compound, symmetry, case, method, remark, result, expt.
surface of H2N–Si–O–Si–CN dimers strained by +0.5%, -, -, PBE, -, strain and steric energy penalty 0.16 eV per dimer; ionization energy 6.30 eV, -
cation-first junction between MgZn3Se2Te2 and underlying Ga2In2PAs3 held at +0% strain, -, -, our DFT code (PBE), positive if it keeps its carrier in the second material, valence band discontinuity 0.737 eV; ΔE_c 0.202 eV, -
NaSi2N3, #36, -, r²SCAN, -, magnetic moment 0.00 μ_B/atom, -
Ir3Au/Ru(0001), -, -, VASP (RPBE), -, lowest ΔE for place exchange with the second layer 0.10 eV; OH adsorption energy relative to the scaling line 0.20 eV; η(ORR) 0.885 V; dissolution potential (E_diss) 1.21 V, -
cubic CeP2O7, -, -, r²SCAN, -, mean atomic volume 17.3 Å³ per atom, -
Zr2PTe2, #164, -, r²SCAN, -, magnetic moment 0.00 μ_B/atom, -
Be2Zn, #227, -, PBE, -, crystallographic density D_x 4.62 g/cc; energy above the lowest-energy combination of other phases 64 meV per atom; cohesion energy 2.79 eV atom⁻¹; density of states at the Fermi energy 0.12 per eV per atom, -
Al26Ga19In3N48 doped with tin, -, -, HSE (32% exact exchange) with Kumagai-Oba charge correction, -, depth of the (+/−) level 0.119 eV; U value of the defect -0.158 eV; optical ionization energy E_opt 1.81 eV, -
Pt (substrate)/Co2/Cu2 (cap), -, -, PBEsol, -, elastic strain energy stored in the magnetic film and capping layer 2.28 J m-2, -
lutetium oxysulphide, #164, -, r²SCAN, -, crystallographic density D_x 8.95 g/cc; energy above the lowest-energy combination of other phases -96 meV per atom; cohesion energy 6.92 eV atom⁻¹, density 9.02 g/cm³ (hexagonal)
"Ge: the Ge(001) surface with 3 O and 2 H added, structure d43bf1", -, -, our DFT code (PBEsol), -, E − E_start 1.13 eV, -
La2As, I4/mmm, (110) surface, PBE, -, work function Φ 2.31 eV, -